Computed values

Formula; Case; Theory; Mean length of the stretching bonds [Å]
(101) surface of α-cristobalite SiO2 with 4.9 Q³ silanols/nm²; band of the Si-O stretch of OH bonded to Hf and Si (one mode per cell) at the reacting site before the step O-HfCl3* + H2 → O-HfHCl2* + HCl (earlier: HfCl4 binds at O-H and loses Cl as HCl), simulation cell of 1.6 nm²; rev-vdW-DF2; 1.688